According to DFT (PBEsol), a neutral Te vacancy in rhombohedral TeSO6 (R-3) (32-atom host supercell, chemical potentials taken from the elemental phases) (remark: doubtful) has a formation energy of 9.3 eV.

At the rSCAN level, a neutral Si vacancy (next to 4 Ge) in triclinic Ge2Si (P-1) (supercell size: 24 atoms, chemical potential limit: Ge-rich) (remark: doubtful: it includes the strain energy of another functional's geometry) shows a formation energy of 2.5 eV.

According to WC, a neutral In vacancy (next to 3 As and 1 P) in trigonal In3PAs2 (P3m1) (24-atom host supercell, chemical potentials taken from the elemental phases) (remark: doubtful: it includes the strain energy of another functional's geometry) has a formation energy of 3.6 eV.

At the rVV10 level, a neutral Se vacancy (site 1 of 2) in trigonal Hg6SSe2Te3 (P3m1) (36-atom host supercell, chemical potentials taken from the elemental phases) (remark: doubtful: it includes the strain energy of another functional's geometry) shows a formation energy of 1.5 eV.